First-principles data

1. calcium iridium oxide CaIrO₄ [P2₁/c, no. 14], substitutional Pt impurity at the Ir site, sublattice concentration 1/4: DFT-r2SCAN cell length a 5.419 Å, length of lattice vector b 5.144 Å, c lattice constant 5.119 Å, mean distance between the dopant and its 6 nearest neighbours 1.983 Å, change in cell volume per atom 0.369 %
2. Sc₄AsS₂ [Cmcm, no. 63]: DFT-r2SCAN cell length a 3.696 Å, length of lattice vector b 11.99 Å, c lattice constant 12.18 Å, mass density 3.923 g/cm3, average nearest-neighbor distance ⟨dNN⟩ 2.531 Å, mean bond length at the As site for 6-fold coordination 2.781 Å
3. scandium selenide Sc₂Se₃ [R-3m, no. 166]: r2SCAN+D3(BJ) cell length a 3.849 Å, c lattice constant 28.04 Å
4. intermetallic Ti₃NbRu₃Co [Amm2, no. 38], substitutional Mn impurity at the Co site, sublattice concentration 1/4: DFT-PBEsol cell length a 3.050 Å, length of lattice vector b 8.639 Å, c lattice constant 8.598 Å, mean distance between the dopant and its 14 nearest neighbours 2.796 Å, change in cell volume per atom -0.157 %
5. La6Rh2CoAu [R3], Ir substituting for Rh (next to 1 Au and 6 La), 1 in 8: DFT-r2SCAN cell length a 7.182 Å, c lattice constant 19.96 Å, mean distance between the dopant and its 7 nearest neighbours 2.945 Å, change in cell volume per atom 0.262 %
6. intermetallic Ta₂NiAl₃ [P6₃/mmc, no. 194]: DFT-r2SCAN cell length a 5.088 Å, c lattice constant 7.804 Å, mass density 9.519 g/cm3, average nearest-neighbor distance ⟨dNN⟩ 2.577 Å, shortest interatomic contact 2.447 Å
7. Mn3N [P-6m2]: DFT-r2SCAN cell length a 2.568 Å, c lattice constant 6.337 Å, mass density 8.207 g/cm3, average nearest-neighbor distance ⟨dNN⟩ 2.059 Å, shortest interatomic contact 1.937 Å
8. Ga2Al4P3As3 [Pm]: DFT-r2SCAN cell length a 6.820 Å, length of lattice vector b 3.939 Å, c lattice constant 9.643 Å
9. intermetallic Pt₂CuAl [P4/mmm, no. 123], substitutional As impurity at the Al site, sublattice concentration 1/8: DFT-r2SCAN cell length a 3.960 Å, c lattice constant 3.537 Å, mean distance between the dopant and its 12 nearest neighbours 2.734 Å, change in cell volume per atom 0.832 %
10. intermetallic Np₂Pd₂In [P4/mbm, no. 127], substitutional Ga impurity at the In site, sublattice concentration 1/6: DFT-PBEsol (remark: not the ground state) cell length a 7.410 Å, c lattice constant 3.830 Å, mean distance between the dopant and its 4 nearest neighbours 2.877 Å, change in cell volume per atom -1.010 %
11. molybdenum platinum carbide Mo₂PtC [P-3m1, no. 164], substitutional B impurity at the C site, sublattice concentration 1/9: DFT-r2SCAN cell length a 2.918 Å, c lattice constant 7.051 Å, mean distance between the dopant and its 6 nearest neighbours 2.130 Å, change in cell volume per atom 0.374 %
12. Sc₂Sb₂S₃Se₃ [R3m, no. 160], substitutional N impurity at the S site (site 1 of 3), sublattice concentration 1/12: r2SCAN+D3(BJ) cell length a 3.840 Å, c lattice constant 55.35 Å, mean distance between the dopant and its 3 nearest neighbours 2.020 Å, change in cell volume per atom -1.975 %